a mean-field microkinetic model on rev-vdW-DF2 (worse than guessing on published processes) predicts that thermal Ni ALD on Ni(111) with Ni(tmeda)Cl2 as the precursor and H2 as the co-reactant (doses: 10 Pa for 2 s then 100 Pa for 10 s, with 5 s purges, tmeda: tetramethylethylenediamine) (remark: this model missed its lab check; the model has no sink for the precursor's carbon, so any that stays limits growth; self-limited growth) has a net GPC (Ni, 200 °C) of 0.95 atoms/nm², a net GPC (Ni, 300 °C) of 3.0 atoms/nm² and a net GPC (Ni, 400 °C) of 3.5 atoms/nm².